rev-vdW-DF2//r2SCAN+rVV10 run on GaMe3 adsorbed on 4H-SiC(0001), with one OH on each top Si atom, adsorbed as the whole molecule, 1.02 per square nanometre (remark: not checked against measurements; an idealized termination) finished: ΔE_ads (negative means binding) = -0.45 eV
HSE06 on r2SCAN+rVV10 geometries run on Ba:HfO2 in the antipolar Pbca phase, 6.25 cation% Ba, with compensating V_O on 3.12% of O sites, stress-free, Hf30Ba2O62 SQS supercell, one configuration (remark: not checked against measurements) finished: energy above the polar orthorhombic phase (Pca2_1) = -22.3 meV per formula unit